Calculated properties

Formula & Symmetry & Case & Functional & Remark & Result \\
\hline
TiSi2 & Fddd & randomly placed Hf atoms on Ti sites, 24.8 per 100 lattice sites, or 74% of the Ti sites & DFT-PBEsol & - & RMS atomic displacement from lattice sites 0.05 angstrom; largest principal lattice strain in any cell vs. the perfect crystal at the same volume (±2 points) 0.5 % \\
reaction of [Y(C2H3O2)(H2O)6]²⁺ with C2H3O2⁻ in water to give [Y(C2H3O2)2(H2O)5]⁺ and H2O & - & ligand, in any protonation state: acetate & r²SCAN-D4/SMD//B3LYP-D4 with 12 explicit outer waters & the same calculation in ωB97M-V/SMD missed its lab check; the method's mean absolute error on like measurements is 2.9 log units & log₁₀ K_bind (25 °C) 0.9 \\
aqueous-phase hydrolysis of the Ti-O linkage by H3O⁺ in the Ti(OH)2F-OTi(OH)3 cluster representing TiO2 & - & 3 additional explicit water molecules, 1 M etchant, hydrolysis & ωB97M-V/C-PCM//B3LYP-D4 & this method missed its lab check; the change with temperature is unreliable; the metal has fewer neighbors than in many solids, so may react far more easily than its film; the metal may hold too few waters; ωB97M-V's barriers on metals are below measured ones; forms with a further bridge, which can be much lower, were left out & log10 of the reaction rate per bond in 1/s from the Eyring equation at 80 °C with 1 M etchant 4.2 \\
TaN & P-6m2, hexagonal & vacancy-assisted beryllium migration, substituting for Ta, as a complex with a vacant Ta site & optB86b-vdW on r²SCAN geometries & not checked against measurements; a structure wasn't relaxed in its final electronic state & vacancy–solute binding energy, positive for attraction 1.33 eV \\
Ge_i in amorphous InGaZnO4 & - & q = +4, mean over supercells & HSE06 on r²SCAN geometries & not checked against measurements; a learned potential made the glass; a lower path may be missing & migration barrier over 10 Å from the lowest-energy site 4.12 eV \\
adsorbate-free GaSb(110) & - & etch step (*Sb)2(*SbBr)GaBr → the surface without it + GaBr(g) (GaBr leaving; once the site has reacted with 1 Br2), simulation cell with a 1.58 nm² cross-section parallel to the surface & HSE06-D3(BJ)//r²SCAN+rVV10 & not checked against measurements & energy of reaction with the products at infinite separation 2.31 eV; reaction energy of the product desorption step 1.20 eV \\
ZrN & Fm-3m, cubic & free-standing [110] nanowire (d = 1.07 nm), 24-atom Zr12N12 repeat unit & DFT (r2SCAN) & not checked against measurements; magnetic here, unlike the bulk, perhaps spuriously & energy per atom relative to the bulk crystal at 0 K 0.684 eV per atom; excess energy normalized by the nominal surface area at 0 K 2.42 J/m^2 \\
NH2/NH-terminated β-Si3N4(0001) (6.0 NH2/nm², 6.0 NH/nm²) & - & etch step (*N)2(*NH)SiH + HF(g) + H2O(g) → (*N)2(*NH)SiF + H2(g) + H2O(g) (HF replacing H, with H2O as the proton's relay), computational cell spanning 1.50 nm² in the surface plane & HSE06-D3(BJ)//r²SCAN+rVV10 with a ωB97M-V cluster correction & r2SCAN+rVV10 missed its lab check on barriers; a higher saddle may lie on the way & E_a (from the adsorbed state) 2.29 eV \\
hydroxylated cubic bixbyite In2O3(111) (3.4 bridging OH/nm²) & - & Ti atom (in C9H21O3Ti; bonded to 3 O, and to O of the surface) of the adsorbed product of the step O-H* + Ti(OiPr)4 → O-Ti(OiPr)3* + iPrOH, surface coverage 0.56 nm⁻² & r²SCAN ΔSCF on r²SCAN+rVV10 geometries & its lab check passed, but had no case like this; its calibration, in a metal, may not carry over; the product may have lower forms; less sure for a transition metal in a compound & Ti 2p3/2 BE (vs. E_vac of the adsorbate-free surface, one-point calibration to experiment) 461.44 eV \\
Si-N cleavage reaction in the SiN_x wet etch by aqueous H3PO4 (model cluster Si(NH2)2F-NHSiH3) & - & 6 extra explicit H2O, [etchant] = 1 M, associative pathway & ωB97M-V/SMD//B3LYP-D4 & this method missed its lab check & ΔE_el(separated reactants → product complex) -171.3 kJ mol⁻¹ \\
Ru2Al3 & I4/mmm, tetragonal & vacancy-assisted lithium migration, substituting for Al, as a complex with a vacant Al site & PBEsol on r²SCAN geometries & not checked against measurements & vacancy–solute binding energy, positive for attraction -0.09 eV \\
rutile GeO2 & P42/mnm, tetragonal & fluorine-arsenic pair (F_{O}–As_{Ge}), charge +1, spin 1/2, about Cs symmetry, nucleus: O with 2 Ge at 1.86 to 1.94 Å and 1 As at 1.94 Å, 1.94 Å from the atom with the most spin & r²SCAN on HSE06 geometries & this charge is never the stable one; in a test radical the isotropic part was over 25% off the all-electron value & ¹⁷O Fermi contact term -119 MHz; ¹⁷O anisotropic hfi parameter (A∥ − a)/2 -20.6 MHz \\
interstitial H near the Al2SiO5/GaN(0001) interface & - & 5.0 Å into amorphous Al2SiO5 from interface 1, Ga face (0001) of GaN against Al2SiO5, bonded to 1 O at charge +1 and to 1 Si at charge -1 & DFT (r2SCAN) & one site in one model; shallow levels aren't counted & charge state stable throughout the band gap of GaN 1 e \\
Si(100)-(2×1), with one F on each dimer atom & - & one impact of a neutral 25 eV Xe atom, incident along the normal, aimed at a point 0.1 Å from the highest Si atom, on a line that passes 0.59 Å from F 1.5 Å above the top and 0.10 Å from Si at the top, slab at 0 K & r²SCAN molecular dynamics & not checked against measurements; one trajectory, not a mean & KE of reflected Xe 2.38 eV; ratio of outgoing to incoming kinetic energy for scattered xenon 9.5 %; Xe reflection angle (from the surface normal) 4 °; total scattering angle of reflected Xe with respect to the incident beam direction 176 ° \\
polar orthorhombic ZrO2 (space group 29) with cation-site Er at 6.25% and compensating O vacancies on 1.56% of the O sublattice & - & on a (001) polar-phase template at -2% epitaxial strain, in its own energetically favored orientation, one Zr30Er2O63 quasirandom configuration & DFT (r2SCAN) & not checked against measurements & energy difference from the polar Pca2_1 film, E − E_film(Pca2_1) -23.4 meV per formula unit \\
CO adsorbed on Mo(110) precovered with 10.7 F per nm² & - & 1.12 nm² cell & RPBE//rev-vdW-DF2 & the same calculation in rev-vdW-DF2 missed its lab check on clean surfaces; the layer rearranges into a higher form than its reference, and a lower one may exist; the layer has a lower arrangement that the search missed & surface binding energy of the adsorbate, E_b (negative if bound) -1.13 eV; adsorption energy penalty vs. the clean surface (positive = weaker binding) 0.32 eV \\
silicon-germanium bond oxidation by an aqueous etchant of H2O2 plus HCl in the Si(GeH3)3-GeH3 cluster used to model SiGe & - & one-step oxidation mechanism, with 3 additional explicit waters, etchant as a preformed complex at 1 M & ωB97M-V/SMD//B3LYP-D4 & this method missed its lab check; probably too high, as this functional overestimates saddles with a long O-O bond & electronic energy of the transition state relative to the separated reactants (Si-O forms, Ge-O forms, Si-Ge breaks, O-O breaks and 2 H transfers) 97.1 kJ/mol \\
CuInP2S6-type CuInP2Se6 monolayer & - & under +1% biaxial strain, homogeneous polarization switching with fixed lattice constants & DFT (r2SCAN) & not checked against measurements & polarization switching barrier 176.47 meV per 10-atom cell \\
HfO2/SiO2 on Si0.75Ge0.25(001) strained to Si & - & O atom (bonded to 2 Si at 1.61 to 1.63 Å with an angle of 149°; 2.2 Å from the defect's centre; at the Si0.75Ge0.25/SiO2 interface at the channel's lower face) at a Si dangling bond (backed by two Ge and one O) with added Br (charge 0; 0.6 Å into the amorphous SiO2 from the Si0.75Ge0.25/SiO2 interface at the channel's lower face) in a stack & PBEsol ΔSCF on HSE06 geometries & atoms' shifts narrowly missed their lab check; one small model of the interface; the alloy is an ordered stand-in & XPS binding-energy shift of O 1s from the same atom's defect-free value 0.05 eV; ΔE_B^initial(O 1s) vs. the same atom without the defect 0.07 eV; O 1s chemical shift due to final-state effects, relative to the same atom in the defect-free system -0.02 eV \\
monoclinic HfO2 & P21/c & Sc on Hf's site next to Sn on Hf's site, charge -1 & DFT (r2SCAN) & such values missed their lab check, which had only other elements & Hf 4f binding energy shift relative to defect-free bulk in the initial-state approximation (single atom 3.0 Å from the defect centre) -0.30 eV \\
a single H adatom on bare InAs(110) & - & - & rev-vdW-DF2 & the same calculation in r2SCAN+rVV10 missed its lab check on barriers & E_a for hopping along the fast-diffusion direction 0.925 eV; hopping barrier in the direction with the second-lowest diffusion barrier 1.004 eV \\
amorphous In-Zn oxide (In:Zn = 1:5) & - & Zn atom (bonded to 4 O; 2.42 Å from the defect) at interstitial H (charge +1; as a hydroxyl; nearest metals Zn at 2.4 Å, Zn at 2.4 Å, Zn at 2.6 Å, Zn at 2.6 Å and In at 2.7 Å) & DFT (r2SCAN) & such values missed their lab check; a learned potential made the glass & ⁶⁷Zn quadrupolar coupling constant C_Q -14.2 MHz; asymmetry parameter η of the electric field gradient tensor 0.41 \\
ZnTe & F-43m & Al on Zn's site next to N on Te's site, charge 0, C3v symmetry, atom: the defect's N, with 1 Al and 3 Zn as neighbours & DFT (r2SCAN) & further local modes may be missing & Einstein frequency along the stiffest axis (all other atoms fixed) 575 1/cm; Einstein wavenumber along the intermediate principal axis (all other atoms fixed) 432 1/cm; Einstein-oscillator wavenumber ν̃_E for one atom vibrating along its axis of smallest force constant in an otherwise rigid lattice 432 1/cm \\
bare TiN (100) substrate & - & C atom (in C4H10Al; bonded to 3 H and C; one of 2 alike) of the adsorbed product of the step AlEt3 → AlEt2* + Et*, surface coverage 0.86 nm⁻² & r²SCAN+rVV10 & the product may have lower forms & C-H bond distance 1.09 angstrom; d(C–C) 1.54 angstrom; height along the surface normal, measured from the adsorbate-free slab's topmost heavy atom 3.6 angstrom \\